Computed values

## ZrSe2, sheet
GFN1-xTB (tight binding) results
average in-plane Young's modulus of the sheet: 44.38 N/m

## NbReS4, sheet
PBE results
average in-plane Young's modulus of the sheet: 118.5 N/m